Formula  Space group  Case  Theory  Remark  Density of states within about 0.4 eV of the Fermi level [states/eV per atom]
trigonal Ti3Ta5C4  #156  -1.5% uniaxial strain along [0001]  PBEsol  doubtful: the average over energy may be far from the value at the Fermi level itself, and can even change the other way  0.620
RuCo2NiSi8  Cmmm  -  LAK  -  0.299